{"formula": "tetragonal BaLi2Se2", "sg": "I4/mmm", "xc": "DFT (r2SCAN)", "Voigt–Reuss–Hill shear modulus [GPa]": 23.89, "modulus of elasticity (Hill average) [GPa]": 59.69, "C11 [GPa]": 89.87, "C12 [GPa]": 8.63, "C13 [GPa]": 22.21}
{"formula": "orthorhombic Sc2ZrAs2S2", "sg": "Pmmm", "xc": "SevenNet-l3i5 (machine-learned potential)", "Voigt–Reuss–Hill shear modulus [GPa]": 41.88, "modulus of elasticity (Hill average) [GPa]": 108.5, "isotropic Poisson ratio (VRH)": 0.295, "longitudinal wave speed c_L in a polycrystal [km/s]": 5.756, "v_t (polycrystal) [km/s]": 3.105, "Debye temperature Θ_D from the average sound velocity [K]": 370.7}
{"formula": "tetragonal tantalum phosphide", "sg": "I4_1md", "xc": "PET-MAD-S 1.6 (machine-learned potential)", "Voigt–Reuss–Hill shear modulus [GPa]": 97.94, "modulus of elasticity (Hill average) [GPa]": 246.4, "C11 [GPa]": 298.8, "C12 [GPa]": 130.2, "C13 [GPa]": 110.3, "C33 [GPa]": 239.7}
{"formula": "BaNa2S2", "sg": "P-3m1", "xc": "PET-OMAD-S+D3(BJ) (machine-learned potential)", "Voigt–Reuss–Hill shear modulus [GPa]": 21.21, "modulus of elasticity (Hill average) [GPa]": 54.04, "C11 [GPa]": 67.14, "C12 [GPa]": 25.12, "C13 [GPa]": 28.56, "C33 [GPa]": 59.83}
{"formula": "rhombohedral LuIn2AlO6", "sg": "R3", "xc": "SevenNet-l3i5 (machine-learned potential)", "Voigt–Reuss–Hill shear modulus [GPa]": 70.37, "modulus of elasticity (Hill average) [GPa]": 183.9, "C11 [GPa]": 288.9, "C12 [GPa]": 142.7, "C13 [GPa]": 97.97, "C33 [GPa]": 207.7}
{"formula": "TaNbN2", "sg": "Imm2", "xc": "DFT (PBE)", "Voigt–Reuss–Hill shear modulus [GPa]": 245.7, "modulus of elasticity (Hill average) [GPa]": 589.0, "isotropic Poisson ratio (VRH)": 0.199, "longitudinal wave speed c_L in a polycrystal [km/s]": 7.534, "v_t (polycrystal) [km/s]": 4.619}
{"formula": "inverse perovskite Sr3SnO", "xc": "MACE-MPA-0 (machine-learned potential)", "Voigt–Reuss–Hill shear modulus [GPa]": 36.87, "modulus of elasticity (Hill average) [GPa]": 87.46, "C11 [GPa]": 87.53, "C12 [GPa]": 25.88, "C44 [GPa]": 41.56, "isotropic Poisson ratio (VRH)": 0.186}
{"formula": "monoclinic Y3AlO6", "sg": "Cm", "xc": "MACE-MPA-0 (machine-learned potential)", "Voigt–Reuss–Hill shear modulus [GPa]": 45.15, "modulus of elasticity (Hill average) [GPa]": 119.7, "isotropic Poisson ratio (VRH)": 0.326, "longitudinal wave speed c_L in a polycrystal [km/s]": 6.293, "v_t (polycrystal) [km/s]": 3.198, "Debye temperature Θ_D from the average sound velocity [K]": 436.0}
{"formula": "hexagonal LiNbF3", "sg": "P6_3/mmc", "xc": "PET-OMat-S (machine-learned potential)", "Voigt–Reuss–Hill shear modulus [GPa]": 12.31, "modulus of elasticity (Hill average) [GPa]": 33.78, "C11 [GPa]": 56.01, "C12 [GPa]": 35.11, "C13 [GPa]": 28.84, "C33 [GPa]": 110.0}
{"formula": "β-silicon carbide", "measured": "shear modulus 191 GPa (β), Young's modulus 448 GPa (3C), Poisson's ratio 0.17 (3C, 298 K, isotropic aggregate average from single-crystal elastic constants), microindentation hardness 2500 kgf/mm² (β, cubic)", "xc": "PBE+D3", "Voigt–Reuss–Hill shear modulus [GPa]": 188.2, "modulus of elasticity (Hill average) [GPa]": 438.8, "total-energy difference E − E_P63mc [meV/atom]": 0.27, "isotropic Poisson ratio (VRH)": 0.166, "estimated Vickers hardness (empirical correlation) [GPa]": 28.42}
{"formula": "hexagonal ordered W0.25Mo0.75Te2", "sg": "P-6m2", "xc": "optB88-vdW", "Voigt–Reuss–Hill shear modulus [GPa]": 24.33, "modulus of elasticity (Hill average) [GPa]": 59.88, "C11 [GPa]": 117.5, "C12 [GPa]": 33.42, "C13 [GPa]": 11.08}
{"formula": "rock-salt CdS", "sg": "Fm-3m", "measured": "CdS (hexagonal, P63mc): shear modulus 15 GPa (polycrystal, 293 K), Young's modulus 42 GPa (polycrystal, 293 K), Poisson's ratio 0.38 (polycrystal, 293 K)", "xc": "PET-OMAD-S (machine-learned potential)", "Voigt–Reuss–Hill shear modulus [GPa]": 35.86, "modulus of elasticity (Hill average) [GPa]": 93.14, "C11 [GPa]": 133.9, "C12 [GPa]": 48.62, "C44 [GPa]": 31.93, "isotropic Poisson ratio (VRH)": 0.299}
{"formula": "tetragonal LaAl6", "sg": "P4/nbm", "xc": "MACE-MPA-0 (machine-learned potential)", "Voigt–Reuss–Hill shear modulus [GPa]": 23.64, "modulus of elasticity (Hill average) [GPa]": 64.24, "C11 [GPa]": 123.5, "C12 [GPa]": 35.18, "C13 [GPa]": 53.79, "C33 [GPa]": 163.0}
{"formula": "monoclinic Zr6AlSb", "sg": "C2/m", "xc": "SevenNet-l3i5 (machine-learned potential)", "Voigt–Reuss–Hill shear modulus [GPa]": 22.17, "modulus of elasticity (Hill average) [GPa]": 61.17}
{"formula": "cubic perovskite STO", "case": "at 4.5 GPa", "measured": "SrTiO3 (Pm-3m) at ambient pressure: shear modulus 116.8 GPa, Young's modulus 267 GPa, Poisson's ratio 0.237; SrTiO3 (cubic, Pm-3m) at ambient pressure: C11 316 GPa (single crystal, 298 K, adiabatic), C12 100.64 GPa (single crystal, 298 K), C44 121.5 GPa (single crystal, 298 K, adiabatic)", "xc": "rigid-ion Morse (force field)", "Voigt–Reuss–Hill shear modulus [GPa]": 104.5, "modulus of elasticity (Hill average) [GPa]": 265.0, "C11 [GPa]": 288.8, "C12 [GPa]": 140.8, "C44 [GPa]": 131.7, "isotropic Poisson ratio (VRH)": 0.268}
{"formula": "tetragonal Al2NP", "sg": "P-4m2", "xc": "DFT (r2SCAN)", "Voigt–Reuss–Hill shear modulus [GPa]": 73.59, "modulus of elasticity (Hill average) [GPa]": 185.7, "C11 [GPa]": 239.0, "C12 [GPa]": 55.01, "C13 [GPa]": 101.2, "C33 [GPa]": 176.0}